Q: What does r2SCAN ΔSCF on r2SCAN+rVV10 geometries give for a surface O atom (bonded to 3 Hf, and to Zr of the adsorbate; 1.4 Å below the adsorbate-free surface's top heavy atom) beside the adsorbed product of the step O-H* + O-Zr(NMe2)3* → (O)2Zr(NMe2)2* + HNMe2 (earlier: Zr(NMe2)4 binds at O-H and loses NMe2 as HNMe2) on hydroxylated monoclinic HfO2(-111), with 2.3 terminal OH and 2.3 bridging OH per nm² (coverage 0.76 per nm²) (remark: its lab check passed, but had no case like this; the product may have lower forms)?
A: The O 1s binding energy (referenced to the vacuum level of the adsorbate-free surface, calibrated to one measured line) is 534.80 eV, the O 1s BE shift from the substrate signal is -0.41 eV, the initial-state contribution to the substrate-referenced oxygen 1s binding-energy shift is -0.34 eV and the relaxation contribution to the O 1s chemical shift with respect to the substrate peak is -0.07 eV.